DFT results

Nb2O5 (Pmm2), under biaxial strain of -0.5% in the (010) plane
functional: DFT (LDA)
hole mass (harmonic mean over directions): 1.873 m_e

SiO2 (P1), under biaxial strain of +1% in the (001) plane
functional: DFT-PBEsol
remark: doubtful
hole mass (harmonic mean over directions): 4.777 m_e

Sr2OCl2 (Cmmm), constrained to the Sr2OBr2 lattice
functional: DFT-PBE
hole mass (harmonic mean over directions): 2.390 m_e

ordered Mg0.5Zn0.5O (P-6m2)
functional: r²SCAN+D3(BJ)
hole mass (harmonic mean over directions): 1.016 m_e

TiZrPb2O6 (Fm-3m)
functional: DFT-PBEsol
hole mass (harmonic mean over directions): 0.440 m_e

ordered Hf0.25Zr0.75O2 (Amm2), ε_[100] = +0.5%, uniaxial
functional: DFT-PBEsol
remark: doubtful
hole mass (harmonic mean over directions): 1.619 m_e

GeSn2N4 (P21/m)
functional: DFT-PBEsol
remark: doubtful
hole mass (harmonic mean over directions): 4.369 m_e

PtZrS4 (P2/m)
functional: PBE+D3(BJ)
hole mass (harmonic mean over directions): 0.530 m_e
shear modulus (Hill average): 25.37 GPa
Young's modulus (Hill average): 63.17 GPa
Poisson's ratio (Hill average): 0.245

AlLaO3 (Imma)
functional: r²SCAN+D4
remark: doubtful
hole mass (harmonic mean over directions): 1.579 m_e

SnCSi2O8 (C2), at 6 GPa
functional: DFT (LDA)
hole mass (harmonic mean over directions): 2.710 m_e

AgAuCsCl3 (Ama2)
functional: BLYP
remark: doubtful
hole mass (harmonic mean over directions): 3.500 m_e

ScLuY2O6 (I-42m)
functional: DFT-r2SCAN
remark: doubtful
hole mass (harmonic mean over directions): 1.310 m_e

Zn3K2P2Br2 (Ima2), [001]–[100] shear strain: +1.5%
functional: RPBE
hole mass (harmonic mean over directions): 1.199 m_e

ordered WS0.25Se1.75 (P3m1), under uniaxial strain of -3% in the [11-20] direction, other dimensions fixed
functional: GFN1-xTB (tight binding)
hole mass (harmonic mean over directions): 0.985 m_e
energy relative to the unstrained cell: 10.57 meV/atom
uniaxial stress, positive in tension: -6.396 GPa

quartz-type GaPO4, +2.4% (0001) biaxial strain, out-of-plane dimension fixed
functional: DFT (LDA)
remark: doubtful
hole mass (harmonic mean over directions): 5.186 m_e

ordered CdS0.5Se0.5 (R3m), +1.5% (0001) biaxial strain, out-of-plane dimension fixed
functional: WC
hole mass (harmonic mean over directions): 0.178 m_e

YF3 (Fm-3m)
functional: mBJ
hole mass (harmonic mean over directions): 3.323 m_e

ordered Si0.5Ge0.5 (Imm2), under uniaxial strain of +1.6% in the [100] direction, other dimensions fixed
functional: PW91
hole mass (harmonic mean over directions): 0.142 m_e

beta-BiI
functional: rev-vdW-DF2
hole mass (harmonic mean over directions): 0.648 m_e

YI3, free-standing 2D crystal
functional: DFT-PBE
remark: doubtful
hole mass (harmonic mean over directions): 0.607 m_e

ordered In0.75Ga0.25Te (I422)
functional: DFT-r2SCAN
hole mass (harmonic mean over directions): 0.355 m_e

GeSi2N4 (Pm), under 10 GPa pressure
functional: GLLB-SC
hole mass (harmonic mean over directions): 1.328 m_e

ordered In0.5Al1.5O3 (Cm)
functional: DFT-PBE
hole mass (harmonic mean over directions): 2.325 m_e

In3TeSeS (Cm)
functional: DFT (LDA)
hole mass (harmonic mean over directions): 0.177 m_e

PbHgBaSe3 (P-6)
functional: DFT-PBE
hole mass (harmonic mean over directions): 0.880 m_e

ZrMnO3 (R3c), under biaxial strain of -2% in the (0001) plane
functional: DFT-r2SCAN
remark: doubtful
hole mass (harmonic mean over directions): 5.716 m_e

Ag2TeO3 (C2/m), ε_[100] = -3%, uniaxial
functional: DFT-PBEsol
remark: doubtful
hole mass (harmonic mean over directions): 1.065 m_e

Ba2MnS3 (P-6)
functional: DFT-PBE
remark: doubtful: the gap is so narrow that the bands may be inverted
hole mass (harmonic mean over directions): 2.053 m_e

InAl5As6 (P3m1)
functional: DFT (LDA)
hole mass (harmonic mean over directions): 0.225 m_e

cristobalite-type BPO4
functional: DFT-PBE
remark: doubtful
hole mass (harmonic mean over directions): 3.846 m_e

MoWSTe3 (P3m1)
functional: rev-vdW-DF2
hole mass (harmonic mean over directions): 1.099 m_e

RbNaH2O2 (Pm)
functional: mBJ
remark: doubtful
hole mass (harmonic mean over directions): 3.073 m_e